Simulation summary

crystal	space group	case	functional	remark	result
low-cristobalite SiO<sub>2</sub>(101) with 4.9 OCH<sub>3</sub> per square nanometre	-	etch step (*O)3Si(OCH3) + HF(g) + HF(g) → (*O)3SiF + CH3OH(g) + HF(g) (HF replacing OCH3, with a second HF as the proton's relay), in-plane cell area of 1.63 nm²	transition-state theory on HSE06-D3(BJ)//r2SCAN+rVV10 with a ωB97M-V cluster correction	r2SCAN+rVV10 missed its lab check on barriers	log10 of the rate constant in s⁻¹ for reaction from the adsorbed state at 25 °C -5.6; log10 of the rate constant in s⁻¹ for reaction from the adsorbed state at 250 °C 1.3; log10 of the rate constant in s⁻¹ for reaction from the adsorbed state at 600 °C 4.9
Si-O bond-breaking step in wet etching of Ti silicate by aqueous HF plus H<sub>3</sub>O⁺ (cluster model SiF<sub>3</sub>-OTi(OH)<sub>3</sub>)	-	reactants plus 3 explicit H2O, preformed etchant complex conc. 1 M, associative mechanism	ωB97M-V/C-PCM//B3LYP-D4	this method missed its lab check; includes the metal's uptake of water; the metal may hold too few waters; forms with a further bridge, which can be much lower, were left out	product-complex free energy at 25 °C, referenced to the free reactants -21.4 kJ/mol
amorphous In-Ga-Zn oxide (In:Ga:Zn = 5:1:6)	-	O atom (bonded to 1 In, 1 Ga and 2 Zn; 2.96 Å from the defect) at interstitial H (charge -1; as H on metal; nearest metals In at 1.8 Å, Ga at 2.2 Å, Zn at 2.6 Å, Zn at 2.7 Å and Ga at 2.9 Å)	r²SCAN	such values missed their lab check; a learned potential made the glass; usually not the lowest form at this charge	¹⁷O QCC (C_Q) 2.01 MHz; EFG asymmetry parameter η 0.71
4H-silicon carbide	-	complex formed by a Mg substitutional on Si and an As substitutional on Si, 4H polytype, charge -1, C1 symmetry, local vibrational mode: the 2nd highest of 5, mostly of atoms other than the defect's Mg, in a phonon gap	RPBE at r2SCAN's lattice	its lab check passed, but had no case like this; the structure may be metastable in r2SCAN	harmonic vibrational frequency 701 cm^-1
Al(CH<sub>3</sub>)ClI adsorbed on Al-terminated D023-ZrAl<sub>3</sub>(110)	-	-	optB88-vdW//rev-vdW-DF2	the same calculation in rev-vdW-DF2 missed its lab check; some starts fell apart, so it may be short-lived	adsorption energy ΔE<sub>ads</sub> (exothermic negative) -2.00 eV; ΔE<sub>form</sub>, energy zero set by solid Al and CH<sub>4</sub>, HCl, HI and H<sub>2</sub> gases -3.64 eV
C_i near the SiO<sub>2</sub>/4H-SiC(11-20) interface	-	0.7 Å into the amorphous SiO2 from interface 2, bonded to 1 C + 1 O at charge +2, bonded to 1 C + 1 O + 1 Si at charge -2	HSE06	one site in one model; one charge is only metastable; this method missed its lab check	defect level (-1/-2) above E<sub>V</sub> of 4H-SiC 4.12 eV; (-1/-2) level below E<sub>C</sub> of 4H-SiC -0.99 eV; (-1/-2) charge transition level above the VBM of amorphous SiO<sub>2</sub> 6.24 eV; energy from the -1/-2 transition level up to the amorphous SiO<sub>2</sub> CBM 1.23 eV
In-Ga-Zn oxide (amorphous, 2:1:3 metal atomic ratio)	-	In atom (with a share of the trapped electrons; neighbours O at 2.17, 2.25, 2.26 and 2.42 Å; nearest metal Zn at 2.65 Å; 3.68 Å from the defect) at an O vacancy holding one H (charge -1; as H on metal; the missing O was bonded to 3 In and 1 Zn; nearest metals In at 2.0 Å, In at 2.1 Å, Zn at 2.4 Å, Zn at 3.2 Å and Zn at 3.2 Å)	r²SCAN	a learned potential made the glass; it may ionize in a larger cell; metals trap two of the electrons, and in HSE06 such forms are almost never as stable as charge +1; includes a lasting rearrangement of the glass	Δn<sub>s</sub> in the atomic sphere relative to the same atom without the defect 0.20
cubic zirconium carbide (ZrC)	Fm-3m	interstitial Os diffusion	r²SCAN	not checked against measurements	E<sub>m</sub> (3D) 1.03 eV; solution energy at the highest saddle point, relative to bulk Os 9.23 eV
Ir(CH<sub>2</sub>CHCH)(CO)<sub>3</sub>* → Ir(CO)<sub>3</sub>* + CH<sub>2</sub>CHCH* on Ir(100)	-	-	harmonic transition-state theory on r2SCAN+rVV10//rev-vdW-DF2	the same calculation in rev-vdW-DF2 missed its lab check on barriers	log10(k<sub>f</sub>/s⁻¹) at 200 °C 11.4; log10(k<sub>f</sub>/s⁻¹) at 300 °C 11.6; log10(k<sub>f</sub>/s⁻¹) at 400 °C 11.8; log10 of the reverse reaction rate per site in s⁻¹ at unit coverages and 300 °C 6.7
a free-standing (011) film of 8 cation layers cut from polar orthorhombic (Pca21) Hf0.5Zr0.5O2	-	polar axis c, Hf and Zr in alternate planes, with 2 × (F⁻ added on the positive face and O replaced by F on the negative face) per 37 Å² cell	r2SCAN+rVV10	not checked against measurements; it may have no barrier to the lower form; only metastable	cation layer 7–8 spacing (numbering from the +P face) 1.716 angstrom
MgO	Fm-3m	Ti on Mg's site next to a vacancy of Mg, charge +1, spin 1/2, about Cs symmetry, nucleus: Mg with 6 O at 2.01 to 2.23 Å, 2.23 Å from the atom with the most spin	DD-PBE0 on HSE06 geometries	HSE06, which gave the structure, may spread the hole too far	²⁵Mg NQCC 6.73 MHz; spin density integrated over the atom's Voronoi cell 0.010 electrons
wurtzite gallium nitride	P6<sub>3</sub>mc	complex formed by a Sc substitutional on Ga and a Ca substitutional on Ga, charge 0, spin 1/2, about C1 symmetry, nucleus: Ga with 4 N at 1.92 to 1.96 Å, 1.96 Å from the atom with the most spin, the lower in isotropic coupling's size of 2 such	PBEsol on HSE06 geometries	-	⁶⁹Ga quadrupole coupling constant 14.5 MHz; spin density integrated over the atom's Voronoi cell -0.002 electrons
rutile tin dioxide	-	complex formed by a Zn substitutional on Sn and a N substitutional on O, charge +2, spin 1/2, about C1 symmetry, nucleus: Zn with 3 O at 1.86 to 1.91 Å and 1 N at 2.17 Å, part of the defect, 2.17 Å from the atom with the most spin	PBEsol on HSE06 geometries	the isotropic part lacks core polarization	isotropic hyperfine coupling constant of ⁶⁷Zn 6.20 MHz; axial hyperfine parameter b(⁶⁷Zn) (where A∥ = a + 2b) 5.61 MHz
gas-phase dissociative ionization e⁻ + AlH(NMe2)2 → AlH(NMe2) + NMe2⁺ (rearranged) + 2 e⁻	-	-	CCSD(T)//ωB97X-D3(BJ)	not checked against measurements	thermochemical threshold at 0 K 9.70 eV
dopant–vacancy pair (Fe on Ti, vacancy on O) at the 180° domain wall parallel to (100) in tetragonal BaTiO<sub>3</sub>	-	coherently strained to SrTiO<sub>3</sub> in the ab plane, complex in the +1 charge state occupying (0.5, 0.5, 0.5) and (0, 0.5, 0.5) of the nonpolar parent structure, one every 65 Å² of wall, wall moves with no bowing or kinks allowed	LDA on r2SCAN+rVV10 geometries	not checked against measurements; uncorrected for its images' field, which can attract the wall; may not be converged with the cell's length	barrier to the wall stepping through the defect in the more favorable direction 0.242 eV; ΔE‡ of the domain-wall step through the defect, harder direction 0.275 eV; highest overall energy barrier for domain-wall motion past the defect in the easier direction 0.421 eV; ΔE<sub>barrier</sub> for the DW to pass the defect, overall, harder direction 0.428 eV
subsurface boron occupying an interstitial position in Cu(100)	-	1.7 B/nm², most stable site at depth ≤ 2.15 Å	RPBE on rescaled rev-vdW-DF2 geometries	the same calculation in rev-vdW-DF2 missed its lab check on pure metals; a host atom moved far off its site; metastable, as a structure with a displaced host atom lies lower	energy change on absorbing one boron atom from BH<sub>3</sub> gas, leaving 3/2 H<sub>2</sub> in the gas phase (negative if energy is released) 0.49 eV; E − E(B on surface) 0.36 eV
tetragonal Ru<sub>2</sub>Al<sub>3</sub>	I4/mmm	one Br atom captured by the Ru monovacancy	RPBE on rescaled r2SCAN geometries	not checked against measurements; the small cell strains the interstitial, raising its energy	log10 of the vacancy concentration per host atom required to trap 50% of the Br at 100 °C -55.7; log10 of the vacancy concentration per host atom required to trap 50% of the Br at 400 °C -31.1; log10 of the vacancy concentration per host atom required to trap 50% of the Br at 800 °C -19.8
gaseous CF3CHF	-	name: 1,2,2,2-tetrafluoroethyl radical	binary-encounter-Bethe (BEB) theory on G0W0 levels//ωB97X-D3(BJ)	not checked against measurements	electron energy at the peak of the ionisation cross section 113 eV
pristine Ru(10-10)	-	ordered monolayer of the carboxylic acid C9H18O2 (R-COOH → RCOO* + ½ H2, R = octyl), grafting density 4.36 molecules/nm², 1 per simulation cell	optB88-vdW on rev-vdW-DF2 geometries	not checked against measurements; noisy by about 0.05 eV	bare-surface work function Φ<sub>0</sub> 5.05 eV
an O vacancy with added NH near the interface of HfO2 on Si(001)	-	0.3 Å into the amorphous HfO2 from interface 1, the upper (001) face of Si against HfO2	HSE06	one site in one model; the passivant doesn't stay bonded at the defect; its rebonding leaves an atom further out short of a bond	net spin magnetic moment in charge state -1 1 μB; largest Hirshfeld atomic magnetic moment, on Si, in charge state -1 0.46 μB
GaP	F-43m	recoiling Ga atom, bonded to 4 P, 144-atom cell at 0 K, kicked about 3° off [111], 3° from pointing at a bonded neighbour, on a line that passes 0.1 Å from the P atom 2.4 Å ahead, one trajectory after a recoil of 14.3 eV	r2SCAN molecular dynamics	-	number of surviving Ga vacancies 0.00; number of surviving P vacancies 1; number of displaced atoms remaining (interstitial, off-site or antisite) 2; number of atoms that replaced another atom of the same element 0.00; final PKA displacement 0.5 angstrom
RuAl	Pm-3m	Cd migration by the vacancy mechanism, on Ru's site, paired with a vacancy of Ru	r²SCAN	not checked against measurements; an upper bound; activation energies built on it missed their lab check	E<sub>m</sub> (3D) 2.37 eV; maximum saddle-point energy of the dopant-moving jumps, with the lowest dopant–vacancy pair as zero 1.69 eV
interstitial H defect in the near-interface region of an amorphous Al<sub>2</sub>O<sub>3</sub>/monolayer WSe<sub>2</sub> stack	-	0.4 Å from interface 2 on the monolayer WSe<sub>2</sub> side, q = +1: bonded to 1 O, q = -1: bonded to 1 Al	HISS	one site in one model; shallow levels aren't counted; includes a wider rearrangement of the stack; its depth differs with its charge	stable charge state with the Fermi level at the VBM of monolayer WSe<sub>2</sub> 1 e; equilibrium charge state (E<sub>F</sub> at the 1L-WSe<sub>2</sub> CBM) -1 e
O2 adsorbed on diamond(111), with one H on each top C atom	-	coverage 1.14 per nm², intact	r2SCAN+rVV10	the gap nearly closes, so it's sensitive to the cell and method	deformation energy of the substrate 0.00 eV; adsorbate deformation energy 0.00 eV; interaction energy between the distorted adsorbate and distorted surface -0.10 eV; ΔE<sub>c</sub>,nl on adsorption (nonlocal dispersion term) -0.08 eV; zero-point vibrational energy difference upon adsorption 0.00 eV; ω<sub>max</sub> of the adsorbate (harmonic) 1500 cm^-1